Computed values

m-hafnium(IV) oxide, Ba-Zr pair (Ba_Hf–Zr_Hf), defect charge -1, electron spin 1/2, point symmetry ~C1 / r2SCAN on HSE06 geometries (remark: this charge is never the stable one) / total spin population on the Ba atoms 0.03 electrons / total spin population on the Hf atoms -0.02 electrons / total spin population on the O atoms 1.00 electrons / total spin population on the Zr atoms 0.00 electrons